At the PBEsol level, Zn2Al2N2SO (Pm) shows a heat of formation of -1.15 eV atom⁻¹. At the HSE06 level, Hf<sub>4</sub>SiC<sub>5</sub> (R3m, rhombohedral) (remark: doubtful: it includes the strain energy of another functional's geometry) shows a heat of formation of 0.28 eV atom⁻¹. According to HSE06, LaCuP (P6<sub>3</sub>/mmc, hexagonal) (remark: doubtful: it includes the strain energy of another functional's geometry) has a heat of formation of -1.13 eV atom⁻¹. According to PET-OMAD-S (machine-learned potential), Ga<sub>2</sub>AlAs<sub>2</sub>Bi (P3m1, trigonal) has a heat of formation of -0.15 eV atom⁻¹.